DFT results

compound; symmetry; system; functional; mean electron effective mass [electron masses]
SnGe2SiO8; Imm2; at 4 GPa; GGA-PBE; 0.26
SrCaTi2O6; P4/mmm; -; LDA; 0.51
Ga4Se3S; -; two-dimensional structure; GGA-PBEsol; 0.21
PbZrS3; Pnma; -; GGA-PBE; 0.85
W2Mo2S7Se; P3m1; ε_biax = -0.5% in the (0001) plane; PBE+D3(BJ); 0.54
YAlO3; R-3c; -; LAK; 1.03
Mo2SSe2Te; P3m1; -; PBE+D3(BJ); 0.59
CdHgH3F; Amm2; -; PBE+D3(BJ); 0.32